IrAl (space group Pm-3m), Pt migration by the vacancy mechanism, on Al's site, paired with a vacancy of Al
functional: r2SCAN meta-GGA
Bader charge of Pt (at the transition state): -2.26 e
magnetic moment of Pt (at the transition state): 0 μB
relaxation volume (at the transition state): 5.4 Å³
shortest Pt-Al distance (at the transition state): 2.32 Å
shortest Pt-Ir distance (at the transition state): 2.63 Å

niobium diboride (space group No. 191), platinum incorporated on the boron sublattice (Pt_B)
functional: r2SCAN meta-GGA
Bader charge of Pt: -1.66 e
magnetic moment of Pt: 0 μB
relaxation volume: 16.1 Å³
shortest Pt-B distance: 2.01 Å